TASK on r²SCAN geometries run on Be-doped BAs (F-43m, 6.25% of B sites substituted, 2.3×10²¹ cm⁻³), regularly spaced neutral dopants, constrained to the pristine r2SCAN cell, no SO coupling (remark: not checked against measurements; the Fermi level is uncertain) finished: E_V − E_F = 0.626 eV, E_C − E_F = 2.134 eV
TASK on r²SCAN geometries run on Si3Ge (P-4m2) with Tl on 2.08% of the Si sites (7.5×10²⁰ cm⁻³), ordered alloy, periodic array of neutral dopants, site beside 2 Si and 2 Ge, at the undoped r2SCAN lattice, site symmetry mm2, no spin-orbit coupling (remark: not checked against measurements; another form is close in energy, and other methods may prefer it) finished: hole Fermi energy E_v − E_F of the undoped host at equal hole density in the rigid-band approximation = 0.318 eV, rigid-band density of states at the Fermi level of the undoped host at the same hole concentration = 4e+21 per eV per cm³
HSE06 on r²SCAN geometries run on diamond (Fd-3m) with B on 0.781% of the C sites (1.4×10²¹ cm⁻³), periodic array of neutral dopants, at the undoped r2SCAN lattice, no spin-orbit coupling (remark: not checked against measurements) finished: Fermi energy below the valence band edge for jellium doping of the pure host to the same hole density = 0.357 eV
LAK on r²SCAN geometries run on Si (Fd-3m) with Be on 0.781% of the Si sites (3.9×10²⁰ cm⁻³), periodic array of neutral dopants, at the undoped r2SCAN lattice, no spin-orbit coupling (remark: not checked against measurements) finished: E_V − E_F = 0.206 eV, E_C − E_F = 1.236 eV
TASK on r²SCAN geometries run on F-43m InSb containing 4.5×10²⁰ cm⁻³ of Ge_Sb defects (3.12% of Sb sites), periodic doping, neutral charge state, lattice vectors held at pristine r2SCAN+rVV10 values, SOC off (remark: not checked against measurements) finished: E_V − E_F = 0.207 eV, E_C − E_F = 0.596 eV
HSE06 on r²SCAN geometries run on F-43m GaP containing 7.7×10²⁰ cm⁻³ of Be_Ga defects (3.12% of Ga sites), regularly spaced neutral dopants, constrained to the pristine r2SCAN cell, no SO coupling (remark: not checked against measurements) finished: hole Fermi energy E_v − E_F of the undoped host at equal hole density in the rigid-band approximation = 0.219 eV, rigid-band density of states at the Fermi level of the undoped host at the same hole concentration = 5.4e+21 per eV per cm³
LAK on r²SCAN+rVV10 geometries run on 2H-MoSe2 (P63/mmc) with Sb on 1% of the Se sites (3.2×10²⁰ cm⁻³), bulk layered crystal, periodic array of neutral dopants, at the undoped r2SCAN+rVV10 lattice, no spin-orbit coupling (remark: not checked against measurements) finished: Fermi energy below the valence band edge for jellium doping of the pure host to the same hole density = 0.182 eV
r²SCAN run on Si3Ge:Ga (P-4m2, [Ga] = 1.9×10²⁰ cm⁻³, 1.56% of Ge sites), ordered alloy supercell, periodic charge-neutral doping, pristine r2SCAN lattice constants, SOC not included (remark: not checked against measurements) finished: hole Fermi energy E_v − E_F of the undoped host at equal hole density in the rigid-band approximation = 0.124 eV, rigid-band density of states at the Fermi level of the undoped host at the same hole concentration = 2.6e+21 per eV per cm³
r²SCAN run on InAlP2 (P-4m2) with Zn on 6.25% of the Al sites (6.8×10²⁰ cm⁻³), ordered alloy, periodic array of neutral dopants, at the undoped r2SCAN lattice, no spin-orbit coupling (remark: not checked against measurements) finished: E_V − E_F = 0.193 eV, E_C − E_F = 2.098 eV
HSE06 on r²SCAN geometries run on InAlP2 (P-4m2) with Zn on 12.5% of the Al sites (1.4×10²¹ cm⁻³), ordered alloy, periodic array of neutral dopants, at the undoped r2SCAN lattice, no spin-orbit coupling (remark: not checked against measurements) finished: hole Fermi energy E_v − E_F of the undoped host at equal hole density in the rigid-band approximation = 0.306 eV, rigid-band density of states at the Fermi level of the undoped host at the same hole concentration = 9e+21 per eV per cm³
TASK on r²SCAN geometries run on F-43m AlAs containing 6.8×10²⁰ cm⁻³ of Ge_As defects (3.12% of As sites), regularly spaced neutral dopants, constrained to the pristine r2SCAN cell, no SO coupling (remark: not checked against measurements) finished: Fermi energy below the valence band edge for jellium doping of the pure host to the same hole density = 0.144 eV
TASK on r²SCAN geometries run on F-43m AlP containing 7.6×10²⁰ cm⁻³ of Zn_Al defects (3.12% of Al sites), regularly spaced neutral dopants, constrained to the pristine r2SCAN cell, no SO coupling (remark: not checked against measurements) finished: Fermi energy below the valence band edge for jellium doping of the pure host to the same hole density = 0.132 eV
r²SCAN run on InAs (F-43m) with Hg on 1.56% of the In sites (2.8×10²⁰ cm⁻³), periodic array of neutral dopants, at the undoped r2SCAN+rVV10 lattice, no spin-orbit coupling (remark: not checked against measurements) finished: hole Fermi energy E_v − E_F of the undoped host at equal hole density in the rigid-band approximation = 0.115 eV, rigid-band density of states at the Fermi level of the undoped host at the same hole concentration = 3.7e+21 per eV per cm³
LAK on r²SCAN geometries run on GaAs (F-43m) with Hg on 3.12% of the Ga sites (6.9×10²⁰ cm⁻³), periodic array of neutral dopants, at the undoped r2SCAN lattice, no spin-orbit coupling (remark: not checked against measurements) finished: E_V − E_F = 0.194 eV, E_C − E_F = 1.471 eV
TASK on r²SCAN geometries run on F-43m CdTe containing 4.5×10²⁰ cm⁻³ of N_Te defects (3.12% of Te sites), periodic doping, neutral charge state, lattice vectors held at pristine r2SCAN+rVV10 values, SOC off (remark: not checked against measurements) finished: Fermi energy below the valence band edge for jellium doping of the pure host to the same hole density = 0.127 eV
LAK on r²SCAN+rVV10 geometries run on 2H-stacked WSe2 (P63/mmc) in which vanadium substitutes for 4.17% of the tungsten atoms (impurity density 6.7×10²⁰ cm⁻³), bulk layered material, ordered neutral dopants, lattice constants fixed at pristine r2SCAN+rVV10 values, SOC neglected (remark: not checked against measurements; the sampled k-points may miss some valleys) finished: E_V − E_F = 0.262 eV, E_C − E_F = 1.405 eV